Computed values

- TiFe2Co5 (space group I4/mmm), (100) surface, 5.8 Å film: PET-OMat-S (machine-learned potential) surface energy γ 2.29 J/m²
- LaPdSn (space group P-62m), (10-10) surface, 13.1 Å film: PET-OMat-S (machine-learned potential) surface energy γ 0.90 J/m²
- Li2AgAsS4 (space group I-42m), (100) surface, 11.1 Å film: MACE-MPA-0+D3(BJ) (machine-learned potential) surface energy γ 0.70 J/m²
- tetragonal Al$_{5}$Pd$_{4}$Mn (space group P4/mmm, tetragonal), (110) surface, 6.4 Å film: SevenNet-0 (machine-learned potential) surface energy γ 1.20 J/m²
- cubic InIr$_{2}$Mg (space group Fm$\bar{3}$m, cubic), (110) surface, 4.5 Å film: HISS (remark: doubtful: it includes the strain energy of another functional's geometry) surface energy γ 1.88 J/m²
- rhombohedral NbKO$_{3}$ (space group R$\bar{3}$, rhombohedral), (10$\bar{1}$1) surface, 9.1 Å film: DFT-r2SCAN surface energy γ 0.48 J/m²
- trigonal GaZnNi$_{4}$Hf$_{2}$ (space group P$\bar{3}$m1, trigonal), (11$\bar{2}$0) surface, 10.1 Å film: DFT-r2SCAN surface energy γ 2.10 J/m²
- tetragonal In$_{2}$BSb$_{3}$ (space group I$\bar{4}$m2, tetragonal), (100) surface, 8.5 Å film: DFT-r2SCAN surface energy γ 0.38 J/m²
- tetragonal VTi$_{2}$Si$_{2}$ (space group P4/mbm, tetragonal), (100) surface, 12.9 Å film: DFT-r2SCAN (remark: doubtful) surface energy γ 2.59 J/m²
- cubic MgS$_{2}$ (space group Pa$\bar{3}$, cubic), (001) surface, 9.1 Å film: DFT-PBEsol surface energy γ 0.48 J/m²
- Bi3SeS3 (space group P21/m), (010) surface, 5.7 Å film: rev-vdW-DF2 (remark: doubtful: it includes the strain energy of another functional's geometry) surface energy γ 0.47 J/m²
- RbReO4 (space group I41/a), (001) surface, 6.5 Å film: SevenNet-0 (machine-learned potential) surface energy γ 0.15 J/m²
- MnCo5 (space group P4/mmm), (110) surface, 10.3 Å film: SevenNet-0 (machine-learned potential) surface energy γ 2.07 J/m²
- hexagonal Zn$_{3}$Mg$_{4}$ (space group P6$_{3}$/m, hexagonal), (0001) surface, 6.9 Å film: DFT-PBEsol surface energy γ 0.74 J/m²
- tetragonal Cu$_{4}$YAs$_{2}$ (space group P4$_{2}$/mnm, tetragonal), (001) surface, 9.7 Å film: PET-OMAD-S (machine-learned potential) surface energy γ 1.16 J/m²
- tetragonal Rh$_{2}$BaGe$_{2}$ (space group I4/mmm, tetragonal), (101) surface, 7.9 Å film: DFT-HSE06 (remark: doubtful: it includes the strain energy of another functional's geometry) surface energy γ 1.24 J/m²
- orthorhombic Bi$_{3}$PtBa (space group Pmn2$_{1}$, orthorhombic), (010) surface, 6.5 Å film: vdW-DF-C09 (remark: doubtful: it includes the strain energy of another functional's geometry) surface energy γ 0.54 J/m²
- tetragonal PtFe$_{8}$ (space group I4/mmm, tetragonal), (100) surface, 17.1 Å film: DFT-PBEsol surface energy γ 2.79 J/m²
- tetragonal CoV$_{8}$ (space group I4/mmm, tetragonal), (110) surface, 12.3 Å film: r²SCAN+rVV10 surface energy γ 3.22 J/m²
- tetragonal Bi$_{2}$Fe (space group I4/mcm, tetragonal), (101) surface, 10.9 Å film: DFT-HSE06 (remark: doubtful: it includes the strain energy of another functional's geometry) surface energy γ 0.35 J/m²
- orthorhombic ZrCa$_{2}$O$_{4}$ (space group Pbam, orthorhombic), (100) surface, 8.5 Å film: HISS (remark: doubtful: it includes the strain energy of another functional's geometry) surface energy γ 1.56 J/m²
- NbRhAu (space group I4mm), (110) surface, 7.1 Å film: DFT-PBEsol surface energy γ 1.76 J/m²
- tetragonal Al$_{2}$Ru (space group I4/mmm, tetragonal), (101) surface, 5.9 Å film: DFT (LDA) (remark: doubtful: it includes the strain energy of another functional's geometry) surface energy γ 2.55 J/m²
- cubic SnCoIrSc (space group F$\bar{4}$3m, cubic), (110) surface, 8.9 Å film: DFT-PBEsol surface energy γ 1.54 J/m²